crystal, symmetry, case, theory, remark, result
CuZn, R-3m, "(11-20) surface, 7.8 Å film", GGA-PBEsol, -, DOS near EF (about ±0.2 eV) 0.281 states/eV per atom
Ru₃Rh, "Pm3̄m, #221", -, LDA (VWN), -, DOS near EF (about ±0.4 eV) 1.017 states/eV per atom
Sc₃CoC₄ (010) surface, "Immm, #71", 6.4 Å thick film, GGA-PBEsol, -, mean nearest-neighbor separation 1.801 angstrom; slab thickness between the outermost nuclei 5.412 angstrom; minimum distance between any two atoms 1.341 angstrom
ZrTi₂N₃, "I4/mmm, #139", "Hf_Ti center, on 1 of 10 sublattice sites", optB86b-vdW, doubtful: it includes the strain energy of another functional's geometry, ΔE_sub -0.18 eV
WMoO6, P4mm, -, GGA-PBEsol, -, formation energy per atom -2.10 eV per atom
ZrPtGe (110) surface, "F4̄3m, #216", 10.8 Å thick film, HSE06@PBE, -, IP 4.06 eV
InGa₂AlAs₄, "R3m, #160", "Ru_Ga center (site 1 of 4), on 1 of 12 sublattice sites", r²SCAN, -, calculated electronic gap between occupied and empty levels 0.000 eV
FeCoSi₄ (112̄0) surface, "R3̄m, #166", 7.6 Å thick film, GGA-PBEsol, doubtful, DOS near EF (about ±0.2 eV) 0.640 states/eV per atom
Pt5S2Se8, P-3m1, "neutral Se-on-S antisite, 45-atom cell", r2SCAN+rVV10, -, DOS near EF (about ±0.4 eV) 0.211 states/eV per atom
eta2-AlCu, -, "v_Al× center (next to 6 Al and 6 Cu), 30-atom supercell, Cu-rich conditions", DFT-LDA, doubtful: it includes the strain energy of another functional's geometry, defect formation energy 1.29 eV
α-CuInSe₂, -, "Si_In center, 25% Si substitution", PBE+D3(BJ), -, calculated electronic gap between occupied and empty levels 0.000 eV
MoP₄ (001) surface, "C2/c, #15", 8.2 Å thick film, GGA-PBE, -, work function 4.82 eV